HSE06 hybrid DFT run on (100)-oriented Sn2SbSe4 surface (space group Fdd2), 6.9 Å film finished: near-Fermi-level density of states (DOS, window half-width ≈ 0.2 eV) = 0.277 states/eV per atom
DFT-LDA run on IrAlO4 (space group Cmmm) finished: near-Fermi-level density of states (DOS, window half-width ≈ 0.2 eV) = 0.402 states/eV per atom
r2SCAN meta-GGA run on BaPd2Sb2, (100) film, about 7 Å thick finished: near-Fermi-level density of states (DOS, window half-width ≈ 0.2 eV) = 0.642 states/eV per atom
HSE06 hybrid DFT run on (100)-oriented TaNbC2 surface (space group P4/nmm), 4.7 Å film finished: near-Fermi-level density of states (DOS, window half-width ≈ 0.2 eV) = 0.473 states/eV per atom